Relaxed structures from a DFT study of C on Si's site in Si3N4 (P63/m)

They can include metastable forms and reference structures, such as a clean host or a free molecule. Learned potentials proposed many of the starting structures, and made any amorphous part.

A periodic cell (CN96Si71, charge -2), relaxed in HSE06:
168
Lattice="0 -13.173 0 11.4082 -6.5865 0 -3.8027 6.5865 11.6245" pbc="T T T"
N 8.656 -15.373 0.67
Si 10.026 -14.343 0.702
N 1.387 -11.198 0.728
N 8.993 -11.202 0.722
Si -0.201 -10.498 0.724
Si 7.39 -10.521 0.733
N 0.018 -8.781 0.716
N 4.834 -8.775 0.733
N 7.605 -8.798 0.721
Si 1.609 -8.106 0.716
Si 9.198 -8.123 0.719
Si 6.231 -7.741 0.724
N 1.441 -6.377 0.72
N 9.038 -6.399 0.732
N 5.182 -4.64 0.73
N 1.041 -2.175 0.72
N 5.184 -13.095 0.847
Si 3.67 -3.809 0.755
Si 2.454 -1.143 0.753
N 3.897 -2.09 0.854
C 4.988 -14.455 1.496
Si 7.747 -15.824 2.067
N 6.167 -15.177 2.08
N 10.399 -17.593 2.175
N 2.346 -13.361 2.204
N 9.998 -13.381 2.155
Si 5.161 -12.026 2.214
Si 9.825 -11.659 2.171
Si 2.206 -11.641 2.193
N 3.79 -10.958 2.199
N 6.578 -10.995 2.187
Si 4.013 -9.255 2.185
N 10.032 -8.568 2.175
N 2.428 -8.545 2.177
N 6.207 -6.795 2.18
Si 1.41 -5.419 2.171
Si 8.982 -5.425 2.173
Si 6.014 -5.06 2.177
N 0.01 -4.395 2.17
N 2.799 -4.39 2.176
N 7.605 -4.391 2.167
Si 0.215 -2.678 2.17
Si 5.256 -14.608 3.418
N 8.564 -15.332 3.562
Si 9.979 -14.339 3.6
N 1.37 -11.181 3.646
N 8.979 -11.204 3.624
Si -0.221 -10.492 3.632
Si 7.39 -10.498 3.635
N -0.025 -8.775 3.617
N 7.609 -8.78 3.634
N 4.819 -8.749 3.636
Si 1.571 -8.098 3.619
Si 9.198 -8.101 3.629
Si 6.228 -7.736 3.632
N 1.405 -6.372 3.624
N 9.015 -6.376 3.633
N 5.158 -4.639 3.633
N 0.98 -2.17 3.636
Si 2.387 -1.158 3.645
N 5.211 -12.893 3.693
Si 3.58 -3.911 3.651
N 3.725 -2.215 3.717
Si 7.734 -2.632 5.02
N 6.162 -1.944 5.008
Si 5.187 -11.988 5.123
Si 2.206 -11.644 5.097
N 3.792 -10.956 5.112
N 6.594 -10.968 5.105
Si 4 -9.243 5.085
N 2.412 -8.544 5.063
N -1.435 -6.799 5.061
N 6.208 -6.787 5.085
Si 1.37 -5.437 5.09
Si 8.969 -5.413 5.083
Si -1.601 -5.075 5.078
Si 6.005 -5.058 5.081
N -0.013 -4.396 5.083
N 2.776 -4.436 5.104
N 7.59 -4.373 5.074
Si 0.197 -2.681 5.088
N -1.383 -1.965 5.09
N 2.362 -0.198 5.099
N -1.026 2.177 5.085
N 8.587 -15.338 6.493
N 1.364 -11.206 6.548
N 8.986 -11.2 6.539
Si -0.218 -10.495 6.542
N -0.019 -8.782 6.514
N 4.822 -8.753 6.526
Si 1.577 -8.106 6.524
Si 9.201 -8.094 6.545
Si -1.407 -7.75 6.516
Si 6.225 -7.739 6.536
N 1.379 -6.383 6.538
N 9.015 -6.369 6.54
N 5.169 -4.626 6.542
N 1.016 -2.189 6.538
Si 5.386 -1.521 6.48
Si 2.418 -1.16 6.543
N 5.206 -12.961 6.554
Si 7.404 -10.489 6.552
N 7.613 -8.773 6.553
Si 3.582 -3.917 6.552
N 3.789 -2.202 6.561
N 2.424 -8.558 7.932
Si 5.187 -12.022 8.006
N 3.803 -10.983 7.996
N 6.604 -11.008 8.001
Si 4.005 -9.254 7.988
N -1.424 -6.8 7.976
N 6.22 -6.787 7.985
Si 1.375 -5.461 8.016
Si -1.587 -5.077 7.992
Si 6.016 -5.065 7.99
N 0.001 -4.401 7.999
N 2.781 -4.436 8.006
N 7.607 -4.39 7.991
Si 0.221 -2.69 7.997
Si 7.805 -2.667 7.961
N -1.354 -1.958 7.991
N 6.214 -1.984 7.961
N 2.39 -0.218 7.999
Si -2.415 1.163 7.999
Si 2.209 1.514 8
N -1.021 2.183 7.998
N -0.002 -8.787 9.414
N 4.903 -8.808 9.395
N 7.647 -8.779 9.447
Si -1.367 -7.753 9.435
Si 6.25 -7.754 9.429
N 1.397 -6.424 9.444
N 5.182 -4.623 9.447
Si 5.392 -1.546 9.427
N 5.231 0.181 9.444
N 1.358 1.926 9.443
N -2.793 4.42 9.42
Si 7.414 -10.497 9.451
Si 1.634 -8.165 9.467
N -2.405 -4.618 9.451
Si 3.577 -3.948 9.47
N 1.033 -2.207 9.453
N 3.797 -2.224 9.464
Si -2.174 -1.514 9.455
Si 2.425 -1.163 9.458
N -2.346 0.219 9.461
Si -0.196 2.687 9.455
N 2.475 -8.702 10.738
Si 3.991 -9.266 10.835
Si 5.207 -12.04 10.899
N 3.849 -11.015 10.891
N 6.618 -11.022 10.896
N -1.415 -6.809 10.898
N 6.222 -6.794 10.879
Si -1.57 -5.085 10.907
Si 6.032 -5.072 10.894
N 0.042 -4.459 10.938
N 2.782 -4.487 10.927
N 7.624 -4.388 10.895
Si 0.242 -2.737 10.91
Si 7.833 -2.669 10.886
N -1.34 -1.995 10.901
N 6.236 -1.985 10.889
N 2.401 -0.203 10.901
Si -2.378 1.186 10.912
Si 2.237 1.554 10.9
N -1.001 2.252 10.934
Si 1.402 -5.597 10.962

A periodic cell (CN96Si71), relaxed in HSE06:
168
Lattice="0 -13.173 0 11.4082 -6.5865 0 -3.8027 6.5865 11.6245" pbc="T T T"
N 8.628 -15.322 0.725
C 5.382 -14.665 0.726
Si 2.532 -14.307 0.722
Si 10.041 -14.318 0.726
N 5.209 -13.142 0.725
N 1.378 -11.205 0.725
N 9.005 -11.188 0.725
Si -0.21 -10.498 0.724
Si 7.407 -10.511 0.725
N 0.008 -8.78 0.728
N 4.832 -8.77 0.733
N 7.616 -8.79 0.723
Si 1.607 -8.115 0.733
Si 9.206 -8.095 0.718
Si 6.234 -7.746 0.729
N 1.444 -6.383 0.73
N 8.992 -6.366 0.722
N 5.185 -4.646 0.727
Si 3.662 -3.85 0.728
N 1.115 -2.179 0.72
N 3.996 -2.111 0.726
N 6.132 -15.075 1.995
Si 7.747 -15.799 2.123
N 10.387 -17.582 2.176
N 2.415 -13.374 2.182
N 10.017 -13.366 2.174
Si 5.193 -12.088 2.156
Si 2.22 -11.653 2.175
Si 9.842 -11.64 2.176
N 3.828 -11.009 2.154
N 6.593 -11.042 2.162
Si 4.028 -9.284 2.185
N 2.434 -8.58 2.193
N 10.063 -8.539 2.162
N 6.205 -6.797 2.185
Si 1.414 -5.419 2.173
Si 8.97 -5.41 2.176
Si 6.013 -5.073 2.181
N 0.028 -4.38 2.173
N 2.805 -4.37 2.162
N 7.587 -4.357 2.175
Si 0.249 -2.662 2.165
Si 5.364 -14.691 3.55
N 8.56 -15.305 3.588
Si 10.005 -14.324 3.616
N 5.208 -12.977 3.629
N 1.379 -11.2 3.628
N 8.992 -11.198 3.624
Si -0.211 -10.498 3.628
Si 7.396 -10.513 3.618
N -0.015 -8.779 3.634
N 4.824 -8.773 3.643
N 7.612 -8.793 3.615
Si 1.589 -8.11 3.643
Si 9.205 -8.105 3.618
Si 6.23 -7.751 3.636
N 1.435 -6.377 3.627
N 9.003 -6.377 3.624
N 5.176 -4.617 3.632
Si 3.592 -3.909 3.634
N 1.019 -2.167 3.636
N 3.787 -2.196 3.622
Si 2.418 -1.149 3.634
N 6.204 -1.98 5.024
Si 5.183 -12.021 5.076
Si 2.21 -11.652 5.086
N 3.802 -10.979 5.082
N 6.59 -11.005 5.076
Si 4.007 -9.261 5.1
N 2.418 -8.562 5.109
N -1.416 -6.794 5.075
N 6.193 -6.798 5.09
Si 1.386 -5.437 5.088
Si 8.983 -5.432 5.083
Si -1.59 -5.067 5.08
Si 6.013 -5.07 5.086
N 0.003 -4.395 5.086
N 2.786 -4.413 5.088
N 7.603 -4.39 5.078
Si 0.208 -2.676 5.084
Si 7.794 -2.67 5.054
N -1.377 -1.967 5.08
N 2.39 -0.204 5.088
N -1.021 2.176 5.082
N 8.606 -15.344 6.511
N 5.213 -12.97 6.527
N 1.372 -11.204 6.54
N 8.981 -11.2 6.534
Si -0.215 -10.5 6.538
Si 7.393 -10.5 6.532
N -0.011 -8.784 6.546
N 7.599 -8.784 6.534
Si 9.193 -8.108 6.536
Si -1.392 -7.743 6.527
Si 6.216 -7.744 6.547
N 1.411 -6.386 6.547
N 9.014 -6.381 6.54
N 5.179 -4.618 6.54
Si 3.592 -3.916 6.543
N 1.013 -2.177 6.541
N 3.796 -2.199 6.534
Si 5.388 -1.525 6.503
Si 2.417 -1.157 6.539
N 4.805 -8.758 6.562
Si 1.583 -8.113 6.574
Si 5.182 -12.021 7.985
N 3.802 -10.978 7.993
N 6.586 -10.998 7.989
Si 3.992 -9.257 8.02
N -1.416 -6.791 7.98
N 6.191 -6.795 8
Si 1.381 -5.435 7.999
Si -1.593 -5.065 7.988
Si 6.016 -5.068 7.994
N 0 -4.393 7.998
N 2.788 -4.42 7.999
N 7.607 -4.393 7.991
Si 0.208 -2.676 7.996
Si 7.81 -2.674 7.975
N -1.381 -1.973 7.994
N 6.225 -1.968 7.968
N 2.392 -0.21 7.995
Si -2.419 1.153 7.997
Si 2.21 1.518 7.994
N -1.019 2.176 7.994
N 2.401 -8.569 8.053
Si 7.395 -10.498 9.444
N 7.591 -8.778 9.446
Si -1.387 -7.736 9.434
N 1.406 -6.391 9.446
N -2.423 -4.613 9.446
N 1.025 -2.188 9.449
Si 5.403 -1.52 9.438
Si 2.429 -1.164 9.447
N 5.203 0.209 9.443
N 1.373 1.971 9.447
Si -0.211 2.678 9.446
N -2.787 4.421 9.425
N -0.017 -8.782 9.455
N 4.758 -8.719 9.486
Si 1.561 -8.105 9.526
Si 6.202 -7.738 9.459
N 5.189 -4.612 9.45
Si 3.594 -3.927 9.457
N 3.81 -2.208 9.455
Si -2.214 -1.522 9.452
N -2.369 0.211 9.458
Si 5.167 -11.997 10.892
N 6.585 -10.995 10.895
N 3.785 -10.944 10.897
N -1.388 -6.788 10.887
N 6.214 -6.779 10.902
Si 1.39 -5.502 10.919
Si -1.582 -5.066 10.898
Si 6.039 -5.053 10.899
N 2.79 -4.456 10.912
N 0.026 -4.422 10.926
N 7.633 -4.379 10.903
Si 0.225 -2.698 10.905
N -1.368 -1.993 10.9
N 6.26 -1.953 10.896
N 2.403 -0.211 10.897
Si -2.389 1.169 10.911
Si 2.21 1.514 10.899
N -0.997 2.217 10.918
Si -3.555 3.925 10.899
Si 3.945 -9.212 10.951
N 2.329 -8.489 11.081

A periodic cell (CN96Si71), relaxed in HSE06:
168
Lattice="0 -13.173 0 11.4082 -6.5865 0 -3.8027 6.5865 11.6245" pbc="T T T"
N 8.515 -15.396 0.542
Si 5.459 -14.715 0.705
Si 9.949 -14.358 0.672
N 5.252 -12.98 0.711
N 1.383 -11.192 0.726
N 8.976 -11.177 0.721
Si -0.207 -10.497 0.725
Si 7.394 -10.465 0.724
N -0.04 -8.776 0.726
N 4.819 -8.723 0.727
N 7.607 -8.748 0.72
Si 1.563 -8.105 0.731
Si 9.2 -8.066 0.712
Si 6.23 -7.697 0.725
N 1.405 -6.377 0.728
N 8.987 -6.337 0.705
N 5.183 -4.592 0.736
Si 3.595 -3.899 0.725
N 1.041 -2.176 0.724
N 3.841 -2.184 0.697
Si 2.448 -1.149 0.718
Si 7.798 -15.869 2.097
N 9.928 -13.407 2.138
N 10.387 -17.58 2.176
N 6.236 -15.146 2.177
N 2.406 -13.375 2.174
Si 5.196 -12.02 2.166
Si 9.801 -11.666 2.164
Si 2.221 -11.647 2.176
N 3.815 -10.972 2.169
N 6.588 -10.981 2.173
Si 4.016 -9.249 2.185
N 2.419 -8.558 2.18
N 10.04 -8.528 2.165
N 6.185 -6.785 2.199
Si 1.379 -5.427 2.179
Si 8.982 -5.425 2.177
Si 6.004 -5.064 2.189
N -0.012 -4.397 2.177
N 2.782 -4.401 2.178
N 7.596 -4.401 2.169
Si 0.209 -2.674 2.171
N 8.62 -15.373 3.571
Si 5.396 -14.69 3.625
Si 10.011 -14.34 3.603
N 5.221 -12.964 3.624
N 1.377 -11.202 3.629
N 8.978 -11.204 3.623
Si -0.211 -10.496 3.629
Si 7.395 -10.493 3.629
N -0.002 -8.778 3.63
N 7.607 -8.777 3.633
Si 1.592 -8.105 3.639
Si 9.199 -8.1 3.626
Si 6.22 -7.741 3.649
N 1.407 -6.377 3.635
N 9.012 -6.377 3.63
N 5.172 -4.617 3.644
Si 3.589 -3.907 3.636
N 1.016 -2.177 3.63
N 3.803 -2.192 3.625
Si 2.42 -1.153 3.628
N 4.815 -8.761 3.655
Si 7.816 -2.681 5.049
Si 5.185 -12.016 5.08
Si 2.209 -11.654 5.084
N 3.801 -10.98 5.09
N 6.587 -10.993 5.083
Si 4.013 -9.264 5.12
N 2.429 -8.552 5.096
N -1.423 -6.8 5.062
N 6.182 -6.8 5.112
Si 1.38 -5.429 5.092
Si 8.984 -5.431 5.085
Si -1.595 -5.071 5.076
Si 6.008 -5.072 5.096
N -0.003 -4.392 5.089
N 2.781 -4.404 5.09
N 7.6 -4.396 5.078
Si 0.209 -2.674 5.087
N -1.377 -1.966 5.084
N 6.234 -1.966 5.076
N 2.39 -0.206 5.083
N -1.021 2.178 5.083
N 8.622 -15.355 6.515
N 5.213 -12.962 6.535
N 1.37 -11.2 6.535
N 8.982 -11.205 6.534
Si -0.214 -10.494 6.537
Si 7.395 -10.496 6.538
N -0.001 -8.778 6.541
N 7.602 -8.779 6.545
Si 1.592 -8.104 6.548
Si 9.194 -8.105 6.54
Si -1.385 -7.742 6.524
N 1.415 -6.377 6.548
N 9.012 -6.378 6.542
N 5.174 -4.618 6.549
Si 3.592 -3.906 6.543
N 1.014 -2.171 6.543
N 3.807 -2.19 6.538
Si 5.4 -1.514 6.535
Si 2.42 -1.153 6.539
N 4.816 -8.785 6.6
Si 6.208 -7.753 6.569
Si 5.18 -12.012 7.989
N 3.794 -10.987 8.001
N 6.585 -10.994 7.991
N 2.433 -8.559 7.994
N -1.399 -6.79 7.98
N 6.125 -6.821 8.035
Si 1.393 -5.433 8.006
Si -1.583 -5.062 7.987
Si 5.998 -5.079 8.007
N 0.012 -4.386 8.008
N 2.784 -4.394 7.999
N 7.594 -4.397 7.989
Si 0.212 -2.662 8.006
Si 7.816 -2.674 7.98
N -1.386 -1.973 7.999
N 6.239 -1.941 7.996
N 2.385 -0.197 7.987
Si -2.423 1.16 7.995
Si 2.202 1.524 7.99
N -1.02 2.186 7.995
Si 3.995 -9.282 8.073
Si 7.398 -10.498 9.443
N 7.565 -8.776 9.448
Si -1.355 -7.736 9.439
N -2.42 -4.607 9.438
N 5.174 -4.59 9.45
Si 3.592 -3.879 9.448
Si -2.24 -1.519 9.447
Si 5.398 -1.48 9.45
N -2.398 0.21 9.447
N 1.381 1.996 9.442
Si -0.208 2.688 9.448
N -2.762 4.409 9.431
N 0.038 -8.771 9.469
Si 1.656 -8.129 9.467
Si 6.146 -7.772 9.5
N 1.449 -6.393 9.461
N 3.805 -2.161 9.45
N 1.017 -2.136 9.461
Si 2.428 -1.111 9.459
N 5.185 0.249 9.461
N 4.712 -8.809 9.629
Si 5.164 -11.922 10.895
N 6.615 -11.001 10.896
N 3.825 -10.763 10.898
C 3.982 -9.253 10.897
N 2.576 -8.641 10.898
N -1.398 -6.783 10.891
N 6.174 -6.771 10.899
Si 1.397 -5.422 10.898
Si -1.584 -5.056 10.894
Si 6.011 -5.045 10.898
N 0.011 -4.381 10.9
N 2.782 -4.377 10.898
N 7.606 -4.378 10.896
Si 0.204 -2.657 10.906
Si 7.829 -2.661 10.89
N -1.401 -1.977 10.902
N 6.248 -1.936 10.893
N 2.443 -0.119 10.904
Si -2.423 1.161 10.899
Si 2.246 1.63 10.901
N -1.017 2.182 10.899

A periodic cell (CN96Si71), relaxed in HSE06:
168
Lattice="0 -13.173 0 11.4082 -6.5865 0 -3.8027 6.5865 11.6245" pbc="T T T"
N 8.625 -15.325 0.726
C 5.379 -14.668 0.727
Si 2.529 -14.31 0.724
Si 10.038 -14.321 0.727
N 5.206 -13.145 0.727
N 1.375 -11.207 0.726
N 9.002 -11.191 0.727
Si -0.213 -10.5 0.725
Si 7.404 -10.514 0.726
N 0.005 -8.783 0.729
N 4.829 -8.773 0.734
N 7.613 -8.793 0.725
Si 1.604 -8.117 0.735
Si 9.203 -8.098 0.719
Si 6.231 -7.749 0.73
N 1.441 -6.386 0.731
N 8.989 -6.369 0.723
N 5.182 -4.649 0.729
Si 3.659 -3.853 0.729
N 1.112 -2.182 0.721
N 3.993 -2.114 0.727
N 6.129 -15.078 1.996
Si 7.744 -15.801 2.124
N 10.384 -17.585 2.178
N 2.412 -13.377 2.183
N 10.014 -13.369 2.175
Si 5.19 -12.091 2.158
Si 2.217 -11.656 2.177
Si 9.839 -11.643 2.177
N 3.825 -11.011 2.155
N 6.59 -11.044 2.164
Si 4.025 -9.287 2.186
N 2.431 -8.583 2.194
N 10.06 -8.542 2.164
N 6.202 -6.8 2.187
Si 1.411 -5.421 2.175
Si 8.967 -5.412 2.178
Si 6.01 -5.076 2.182
N 0.025 -4.383 2.174
N 2.802 -4.372 2.164
N 7.584 -4.36 2.177
Si 0.246 -2.664 2.166
N 8.557 -15.308 3.59
Si 5.361 -14.694 3.551
Si 10.002 -14.327 3.618
N 5.205 -12.98 3.63
N 1.376 -11.203 3.629
N 8.989 -11.201 3.626
Si -0.214 -10.501 3.629
Si 7.393 -10.516 3.619
N -0.018 -8.782 3.636
N 4.822 -8.776 3.645
N 7.609 -8.796 3.617
Si 1.586 -8.113 3.644
Si 9.202 -8.108 3.619
Si 6.227 -7.753 3.638
N 1.432 -6.38 3.628
N 9 -6.379 3.626
N 5.173 -4.619 3.634
Si 3.589 -3.912 3.636
N 1.016 -2.17 3.638
N 3.783 -2.199 3.624
Si 2.415 -1.152 3.635
N 6.201 -1.983 5.025
Si 5.18 -12.023 5.077
Si 2.207 -11.654 5.087
N 3.799 -10.981 5.084
N 6.587 -11.007 5.077
Si 4.004 -9.264 5.101
N 2.415 -8.564 5.11
N -1.419 -6.797 5.076
N 6.19 -6.801 5.091
Si 1.383 -5.44 5.09
Si 8.98 -5.435 5.085
Si -1.593 -5.07 5.082
Si 6.01 -5.073 5.087
N 0 -4.398 5.087
N 2.783 -4.416 5.09
N 7.6 -4.393 5.079
Si 0.205 -2.679 5.085
Si 7.791 -2.673 5.055
N -1.38 -1.97 5.081
N 2.387 -0.206 5.09
N -1.024 2.173 5.083
N 8.603 -15.347 6.513
N 5.21 -12.973 6.529
N 1.369 -11.207 6.541
N 8.978 -11.203 6.535
Si -0.218 -10.502 6.54
Si 7.39 -10.503 6.533
N -0.014 -8.787 6.547
N 7.596 -8.786 6.535
Si 9.19 -8.111 6.537
Si -1.395 -7.746 6.529
Si 6.213 -7.747 6.549
N 1.408 -6.389 6.548
N 9.011 -6.384 6.541
N 5.176 -4.621 6.542
Si 3.589 -3.918 6.545
N 1.01 -2.18 6.542
N 3.793 -2.202 6.535
Si 5.385 -1.527 6.505
Si 2.414 -1.16 6.541
N 4.801 -8.76 6.563
Si 1.58 -8.116 6.576
Si 5.179 -12.024 7.986
N 3.799 -10.981 7.995
N 6.583 -11 7.99
Si 3.989 -9.26 8.021
N -1.419 -6.793 7.981
N 6.188 -6.797 8.001
Si 1.377 -5.438 8
Si -1.596 -5.068 7.989
Si 6.013 -5.071 7.996
N -0.003 -4.396 8
N 2.785 -4.423 8.001
N 7.604 -4.396 7.992
Si 0.205 -2.679 7.997
Si 7.807 -2.677 7.976
N -1.384 -1.976 7.995
N 6.222 -1.971 7.97
N 2.389 -0.213 7.996
Si -2.422 1.15 7.998
Si 2.207 1.515 7.995
N -1.022 2.173 7.995
N 2.398 -8.572 8.054
Si 7.392 -10.501 9.445
N 7.588 -8.781 9.447
Si -1.39 -7.738 9.436
N 1.403 -6.394 9.447
N -2.426 -4.616 9.447
Si 5.4 -1.523 9.439
Si 2.426 -1.167 9.449
N 5.2 0.206 9.444
N 1.37 1.968 9.449
Si -0.214 2.675 9.448
N -2.79 4.418 9.426
N -0.02 -8.785 9.456
N 4.755 -8.722 9.487
Si 1.558 -8.108 9.528
Si 6.199 -7.741 9.461
N 5.186 -4.615 9.452
Si 3.591 -3.93 9.458
N 1.022 -2.191 9.451
N 3.807 -2.211 9.456
Si -2.217 -1.525 9.454
N -2.372 0.208 9.46
Si 5.164 -12 10.893
N 6.582 -10.998 10.897
N 3.782 -10.947 10.899
N -1.391 -6.791 10.889
N 6.211 -6.782 10.904
Si 1.387 -5.505 10.92
Si -1.585 -5.069 10.9
Si 6.036 -5.056 10.901
N 2.787 -4.458 10.914
N 0.023 -4.425 10.927
N 7.63 -4.382 10.905
Si 0.222 -2.701 10.907
N -1.371 -1.996 10.901
N 6.257 -1.955 10.898
N 2.4 -0.213 10.899
Si -2.392 1.166 10.912
Si 2.207 1.511 10.9
N -1 2.215 10.92
Si -3.558 3.923 10.9
Si 3.942 -9.215 10.953
N 2.326 -8.492 11.082

A periodic cell (CN96Si71, charge -1, net moment 1 μB), relaxed in HSE06:
168
Lattice="0 -13.173 0 11.4082 -6.5865 0 -3.8027 6.5865 11.6245" pbc="T T T"
N 8.608 -15.336 0.686
Si 2.458 -14.3 0.748
Si 10.012 -14.335 0.706
N 1.381 -11.198 0.729
N 8.994 -11.2 0.721
Si -0.209 -10.496 0.724
Si 7.392 -10.525 0.731
N 0.002 -8.778 0.716
N 4.833 -8.777 0.732
N 7.604 -8.801 0.73
Si 1.599 -8.109 0.716
Si 9.196 -8.114 0.731
Si 6.23 -7.742 0.724
N 1.444 -6.377 0.721
N 9.016 -6.388 0.739
N 5.182 -4.632 0.727
Si 3.663 -3.829 0.741
N 1.063 -2.175 0.727
N 5.151 -13.121 0.826
N 3.915 -2.087 0.844
C 5.135 -14.547 1.13
Si 7.699 -15.778 2.082
N 6.073 -15.063 2.117
N 10.384 -17.582 2.176
N 2.372 -13.358 2.202
N 9.995 -13.375 2.158
Si 5.163 -12.046 2.209
Si 9.828 -11.651 2.171
Si 2.205 -11.636 2.19
N 3.802 -10.974 2.193
N 6.581 -11.03 2.183
Si 4.013 -9.261 2.181
N 2.422 -8.561 2.174
N 10.043 -8.558 2.18
N 6.203 -6.792 2.18
Si 1.41 -5.416 2.168
Si 8.959 -5.402 2.174
Si 6.004 -5.064 2.176
N 0.014 -4.388 2.17
N 2.799 -4.371 2.17
N 7.576 -4.351 2.169
Si 0.225 -2.672 2.174
N 8.53 -15.301 3.573
Si 5.345 -14.672 3.64
Si 9.976 -14.329 3.603
N 1.365 -11.186 3.641
N 8.982 -11.201 3.624
Si -0.225 -10.491 3.63
Si 7.391 -10.508 3.631
N -0.033 -8.772 3.618
N 4.821 -8.758 3.63
N 7.606 -8.788 3.627
Si 1.569 -8.1 3.616
Si 9.196 -8.099 3.627
Si 6.227 -7.742 3.63
N 1.417 -6.37 3.619
N 8.997 -6.37 3.626
N 5.165 -4.618 3.635
Si 3.583 -3.902 3.643
N 1.005 -2.17 3.637
Si 2.401 -1.144 3.646
N 5.179 -12.953 3.676
N 3.767 -2.188 3.677
Si 5.172 -12.005 5.112
Si 2.201 -11.644 5.095
N 3.791 -10.966 5.098
N 6.588 -10.999 5.091
Si 4.001 -9.249 5.081
N 2.413 -8.55 5.058
N -1.432 -6.796 5.066
N 6.201 -6.791 5.081
Si 1.374 -5.431 5.083
Si 8.975 -5.426 5.085
Si -1.597 -5.07 5.079
Si 6.007 -5.066 5.084
N -0.008 -4.391 5.079
N 2.778 -4.414 5.094
N 7.595 -4.384 5.079
Si 0.202 -2.676 5.087
Si 7.786 -2.662 5.053
N -1.378 -1.96 5.084
N 6.199 -1.974 5.084
N 2.375 -0.198 5.1
N -1.031 2.183 5.084
N 8.607 -15.345 6.513
N 1.362 -11.21 6.545
N 8.985 -11.201 6.536
Si -0.218 -10.493 6.541
Si 7.397 -10.5 6.543
N -0.011 -8.78 6.516
N 4.823 -8.762 6.522
N 7.609 -8.783 6.54
Si 1.585 -8.104 6.518
Si 9.199 -8.102 6.542
Si -1.392 -7.744 6.523
Si 6.224 -7.744 6.533
N 1.389 -6.379 6.529
N 9.015 -6.377 6.54
N 5.172 -4.623 6.541
N 1.018 -2.186 6.539
Si 5.383 -1.524 6.545
Si 2.416 -1.159 6.547
N 5.207 -12.969 6.553
Si 3.584 -3.92 6.552
N 3.793 -2.202 6.557
N 2.429 -8.557 7.929
Si 5.185 -12.021 8.008
N 3.802 -10.985 7.991
N 6.601 -11.012 7.996
Si 4.008 -9.257 7.985
N -1.419 -6.796 7.979
N 6.218 -6.79 7.982
Si 1.374 -5.457 8.006
Si -1.589 -5.073 7.991
Si 6.017 -5.069 7.991
N 0.001 -4.4 7.996
N 2.782 -4.434 8.003
N 7.609 -4.393 7.992
Si 0.219 -2.688 7.996
Si 7.817 -2.675 7.981
N -1.358 -1.963 7.989
N 6.224 -1.987 7.991
N 2.394 -0.219 8
Si -2.413 1.158 7.998
Si 2.209 1.512 7.998
N -1.022 2.183 7.994
Si 7.408 -10.496 9.448
N -0.001 -8.787 9.421
N 4.899 -8.808 9.398
N 7.643 -8.78 9.443
Si 6.249 -7.753 9.429
Si -1.364 -7.749 9.436
N 1.394 -6.422 9.435
N -2.411 -4.618 9.449
N 5.183 -4.622 9.447
N 5.227 0.182 9.447
N 1.359 1.927 9.44
Si -0.197 2.685 9.449
N -2.786 4.421 9.433
Si 1.633 -8.163 9.452
Si 3.579 -3.949 9.468
N 1.031 -2.205 9.453
N 3.799 -2.225 9.469
Si -2.179 -1.517 9.452
Si 5.394 -1.543 9.452
Si 2.425 -1.164 9.459
N -2.349 0.216 9.459
N 2.469 -8.695 10.736
Si 3.989 -9.265 10.833
Si 5.202 -12.036 10.901
N 3.844 -11.009 10.892
N 6.611 -11.017 10.897
N -1.406 -6.802 10.898
N 6.219 -6.793 10.88
Si 1.388 -5.576 10.937
Si -1.578 -5.077 10.904
Si 6.032 -5.071 10.894
N 0.035 -4.451 10.938
N 2.78 -4.492 10.926
N 7.625 -4.386 10.898
Si 0.236 -2.727 10.908
Si 7.838 -2.668 10.896
N -1.349 -1.996 10.9
N 6.243 -1.975 10.907
N 2.399 -0.204 10.902
Si -2.383 1.181 10.909
Si 2.236 1.55 10.895
N -1.003 2.246 10.927
